{"compound": "trigonal Nb3WSe7Te", "space_group": "P3m1", "system": "biaxially strained by +0.75% in the (0001) plane", "method": "PBE+D3(BJ)", "energy relative to the unstrained structure [meV per atom]": 1.162, "average in-plane stress (tensile positive) [GPa]": 1.324}